## Ba₂HgO₃ (Pnma)
r2SCAN meta-GGA results
net spin moment: 0.0 μB per atom